Computed values

According to SevenNet-l3i5 (machine-learned potential), B3 Cr2 (Cmcm) (uniaxial [010] strain of -1%) has an E_strain of 0.893 meV/atom and a longitudinal stress in uniaxial tension (+) or compression (−) of -3.663 GPa. According to MACE-MPA-0 (machine-learned potential), CoAg4Cu3 (P3m1) (+1.5% biaxial strain in the (10-10) plane) has an E_strain of 3.037 meV/atom and a mean in-plane stress σ_∥ (positive = tensile) of 2.099 GPa. According to PET-MAD-S 1.6 (machine-learned potential), Al1 K1 O4 Si1 (I-4) (ε_biax = -1.5% in the (001) plane) has an E_strain of 2.329 meV/atom and a mean in-plane stress σ_∥ (positive = tensile) of -1.634 GPa. At the PET-OMat-S (machine-learned potential) level, Pb4 Si3 Sn5 (P3m1) (ε_biax = -1.5% in the (11-20) plane) shows an E_strain of 3.258 meV/atom and a mean in-plane stress σ_∥ (positive = tensile) of -1.028 GPa. According to rev-vdW-DF2, Ba2CdS3 (Pnma) (+1.8% shear strain between [100] and [001]) has an E_strain of 0.731 meV/atom and a shearing stress of 0.452 GPa. According to WC, Au1 O2 Sr1 (C2/m) (-1.5% [010] uniaxial strain, lateral dimensions fixed) has an E_strain of 1.980 meV/atom and a longitudinal stress in uniaxial tension (+) or compression (−) of -2.840 GPa. According to r²SCAN, F6 Hg1 Rb2 (Fm-3m) (uniaxial [001] strain of +1.6%) has an E_strain of -0.125 meV/atom and a longitudinal stress in uniaxial tension (+) or compression (−) of -0.064 GPa. At the PET-OMat-S (machine-learned potential) level, Ge2 Ni1 Sr1 (Cmcm) (ε_biax = +2.4% in the (010) plane) shows an E_strain of 7.538 meV/atom and a mean in-plane stress σ_∥ (positive = tensile) of 2.259 GPa. According to r²SCAN, alpha-quartz germania (P3121) (uniaxial [1-100] strain of +1.5%) has an E_strain of 0.293 meV/atom and a longitudinal stress in uniaxial tension (+) or compression (−) of 0.719 GPa. At the PET-OMAD-S (machine-learned potential) level, Mo1 Nb3 Ru2 (P4/mmm) (uniaxial [001] strain of +1.5%) shows an E_strain of 2.633 meV/atom and a longitudinal stress in uniaxial tension (+) or compression (−) of 3.536 GPa. According to PET-OMat-S (machine-learned potential), Hf2S (dihafnium sulfide) (P63/mmc) (+2.25% [0001]/[11-20] shear strain) has an E_strain of 2.940 meV/atom and a shearing stress of 2.105 GPa. At the PET-OMat-S (machine-learned potential) level, Fe1 Mn3 Ti4 (P4/mmm) (+3% biaxial strain in (100), no Poisson relaxation) shows an E_strain of 25.61 meV/atom and a mean in-plane stress σ_∥ (positive = tensile) of 9.646 GPa. At the bond-order (force field) level, zinc-blende cadmium selenide (ε_biax = +0.8% in the (110) plane) shows an E_strain of 0.999 meV/atom and a mean in-plane stress σ_∥ (positive = tensile) of 0.679 GPa. At the rigid-ion Morse (force field) level, ZrGeO4 (zirconium germanate) (I41/a) (ε_biax = -1% in the (001) plane) shows an E_strain of 4.088 meV/atom and a mean in-plane stress σ_∥ (positive = tensile) of -6.329 GPa. According to GFN1-xTB (tight binding), anatase titania (I41/amd) (+1.12% [001]/[100] shear strain) has an E_strain of 0.148 meV/atom and a shearing stress of 0.451 GPa. At the PET-OMAD-S (machine-learned potential) level, Ge1 Mg4 O8 Si1 (F-43m) (+1.5% biaxial strain in (001), no Poisson relaxation) shows an E_strain of 5.198 meV/atom and a mean in-plane stress σ_∥ (positive = tensile) of 5.507 GPa. At the SOGGA11 level, SrTlO6I (P312) (-3% uniaxial strain along [1-100]) shows an E_strain of 4.788 meV/atom and a longitudinal stress in uniaxial tension (+) or compression (−) of -2.883 GPa. According to PET-MAD-S 1.6 (machine-learned potential), Ba2 Pb1 Te3 (P-3m1) (ε_biax = +1% in the (0001) plane) has an E_strain of 1.184 meV/atom and a mean in-plane stress σ_∥ (positive = tensile) of 0.464 GPa. According to MACE-MPA-0 (machine-learned potential), Ti4AlN3 (P63/mmc) (+2.4% biaxial strain in the (0001) plane, other dimensions held) has an E_strain of 18.17 meV/atom and a mean in-plane stress σ_∥ (positive = tensile) of 10.11 GPa. According to MACE-MPA-0 (machine-learned potential), CsNiRhCl6 (P-31m) (+4.5% shear strain between [11-20] and [1-100]) has an E_strain of 2.372 meV/atom and a shearing stress of 0.545 GPa. At the MACE-MPA-0 (machine-learned potential) level, Cr4 Ru1 (I4/m) (-3% biaxial strain in (100), no Poisson relaxation) shows an E_strain of 36.71 meV/atom and a mean in-plane stress σ_∥ (positive = tensile) of -17.52 GPa. At the PET-OMat-S (machine-learned potential) level, Al1 Pt6 Y2 (C2/m) (+1.5% biaxial strain in (001), no Poisson relaxation) shows an E_strain of 8.997 meV/atom and a mean in-plane stress σ_∥ (positive = tensile) of 5.056 GPa. At the PET-MAD-S 1.6 (machine-learned potential) level, Y8C2BiPb3 (Amm2) (+0.8% biaxial strain in the (001) plane) shows an E_strain of 1.576 meV/atom and a mean in-plane stress σ_∥ (positive = tensile) of 1.188 GPa. At the PET-MAD-S 1.6 (machine-learned potential) level, WC-type niobium mononitride (+3% [11-20]/[1-100] shear strain) shows an E_strain of 5.102 meV/atom and a shearing stress of 5.104 GPa.